Calculated properties

According to r2SCAN, the (10-11) facet of Zr2TaC in R-3m has a surface energy σ of 1.72 J m⁻².
At the r2SCAN level, the (100) facet of Ca2Cu7Al3 in P2/m shows a surface energy σ of 1.32 J m⁻².
At the r2SCAN level, the (001) facet of Gd3AlO6 in P-1 shows a surface energy σ of 1.01 J m⁻².
At the r2SCAN+rVV10 level, the (11-1) facet of Ag2CdSnTe3S in Cm shows a surface energy σ of 0.44 J m⁻².
At the r2SCAN level, the (20-21) facet of NiAs-type PdSb shows a surface energy σ of 0.77 J m⁻².
At the r2SCAN+rVV10 level, the (021) facet of As4S4 in C2/c shows a surface energy σ of 0.18 J m⁻².
According to r2SCAN, the (100) facet of Lu2ZrO5 in C2/m has a surface energy σ of 0.64 J m⁻².
At the r2SCAN+rVV10 level, the (10-13) facet of TaNb2B6 in P6/mmm shows a surface energy σ of 2.10 J m⁻².
At the r2SCAN level, the (10-10) facet of δ-AuSn shows a surface energy σ of 0.63 J m⁻².
At the r2SCAN+rVV10 level, the (120) facet of orthorhombic ZnSiN2 shows a surface energy σ of 2.46 J m⁻².
According to r2SCAN, the (10-12) facet of Sc2CSb in P63/mmc has a surface energy σ of 1.20 J m⁻².
According to r2SCAN, the (010) surface of V2NiGa in Immm has a surface energy σ of 2.13 J m⁻².
According to r2SCAN, the (010) facet of LiYMo2O8 in P-1 has a surface energy σ of 0.45 J m⁻².
According to r2SCAN+rVV10, the (112) facet of KTa2Se4 in Pm has a surface energy σ of 0.27 J m⁻².
According to r2SCAN, the (113) surface of Fe6CoGe in P4/mmm has a surface energy σ of 2.20 J m⁻².
At the r2SCAN+rVV10 level, the (103) facet of Cu3GaTe4 in I-42m shows a surface energy σ of 0.59 J m⁻².
At the r2SCAN+rVV10 level, the (310) surface of Hf2CuGa3 in Cm shows a surface energy σ of 1.91 J m⁻².
At the r2SCAN level, the (102) facet of CdBeS2 in I-42d shows a surface energy σ of 0.52 J m⁻².
At the r2SCAN level, the (013) surface of BaY2NiO5 in Immm shows a surface energy σ of 1.06 J m⁻².
At the r2SCAN level, the (0001) surface of Sc3GaS6 in R3 shows a surface energy σ of 0.13 J m⁻².
According to r2SCAN, the (100) facet of Co2O3 in Pbcn (without spin polarization) has a surface energy σ of 1.61 J m⁻².
At the r2SCAN level, the (210) facet of Mn8Rh in I4/mmm shows a surface energy σ of 2.04 J m⁻².
According to r2SCAN, the (10-1) facet of double perovskite NiMnIn2O6 has a surface energy σ of 1.55 J m⁻².
According to r2SCAN, the (111) facet of Sc5Al3 in C2/m has a surface energy σ of 1.39 J m⁻².